First-principles data

| Formula | Symmetry | Case | Method | Remark | Formation energy [eV per atom] |
|---|---|---|---|---|---|
| NaLiTaNbO6 | R3 | 2 + 2 superlattice | DFT (PBE) | doubtful: it includes the strain energy of another functional's geometry | -2.6 |
| CoPtGeSi | P4mm | - | PET-OMat-S (machine-learned potential) | - | -0.3 |
| SrPtAs | P63/mmc | - | DFT (r2SCAN) | doubtful: it includes the strain energy of another functional's geometry | -1.1 |
| InSbTe3 | - | sheet | PBE+D3(BJ) | - | -0.1 |
| Mg2TeSe | P4/nmm | 4 + 4 superlattice | DFT (PBEsol) | - | -1.1 |
| CuAgIn5Sn | P4mm | 1 + 1 superlattice | DFT (PBEsol) | - | 0.0 |
| InLiO | P4/mmm | - | MACE-MPA-0 (machine-learned potential) | - | -1.2 |
| CsAuO | Cmcm | - | DFT (PBEsol) | - | -0.8 |
| Na2MgGeO4 | C2/m | - | revPBE+D3(BJ) | doubtful: it includes the strain energy of another functional's geometry | -2.1 |
| Tl2AlGaSe2Te2 | R3m | 1 + 1 superlattice | DFT-LDA | doubtful: it includes the strain energy of another functional's geometry | -0.2 |
| ScVSi2 | Pmn21 | - | WC | - | -0.7 |
| CoTa2 | Fm-3m | - | DFT (PBEsol) | - | 0.3 |